Calculated properties

(111) facet of Y2O3 in the bixbyite structure, hydroxylated to 3.1 bridging OH per nm², surface Y atom (bonded to 6 O; 1.6 Å below the surface's top heavy atom; one of 13 alike) by r2SCAN ΔSCF on r2SCAN+rVV10 geometries (remark: its lab check passed, but had no case like this; its calibration, in a metal, may not carry over; less sure for a transition metal in a compound) -> Y 3d5/2 core-electron binding energy (CEBE) relative to vacuum after calibration to a single measured line 160.32 eV